First-principles data

scheelite GdNbO₄ was studied in r2SCAN meta-GGA, where its maximum site-projected spin moment equals 6.939 μ_B.

tetragonal Pb₄CdS₅(100) surface (space group I4/m, #87) (9.2 Å thick film) was studied in GGA-PBEsol, where its VBM depth below vacuum equals 4.49 eV.

Within HSE06 hybrid DFT, cubic Mg₂LaAg (space group F4̄3m, #216) is found to have an average DOS within approximately ±0.4 eV of the Fermi level of 0.505 states/eV per atom.

Within GGA-PBEsol, a Va_N⁰ center in tetragonal AcZn₂VN₄ (space group I4̄2m, #121) (pure-element reservoirs, 32-atom supercell) is found to have a defect formation enthalpy ΔH_f of 2.24 eV.

Within r2SCAN meta-GGA, VFeSb (space group P63/mmc) (remark: doubtful) is found to have a maximum site-projected spin moment of 2.146 μ_B.

orthorhombic FrAuSe(100) surface (space group Cmcm, #63) (14.6 Å thick film) was studied in HSE06 hybrid DFT, where its surface energy γ equals 0.13 J/m2.

Within r²SCAN+rVV10, a 2D sheet of monoclinic Bi₂SbGaTe₆ (space group Pm, #6) (number of layers: 1) is found to have a VBM depth below vacuum of 5.20 eV.

Within HSE06 hybrid DFT, orthorhombic NbVSi(001) surface (space group Pnma, #62) (7.9 Å thick film) is found to have a calculated band gap of 0.00 eV.

Within BEEF-vdW, tetragonal Ti₅RhCo₄ (space group P4/mmm, #123) is found to have a calculated band gap of 0.00 eV.

hexagonal NaGeP(112̄0) surface (space group P6₃mc, #186) (7.2 Å thick film) was studied in HSE06 hybrid DFT, where its VBM depth below vacuum equals 3.99 eV.

Within EAM (force field), tetragonal Ta₃Au(110) surface (space group P4/mmm, #123) (7.1 Å thick film) is found to have a surface energy γ of 1.62 J/m2.

The (10-10) surface of Sr3P2 (space group P-3m1) (8.8 Å film) was studied in PET-OMat-S+D3(BJ) (machine-learned potential), where its surface energy γ equals 1.14 J/m2.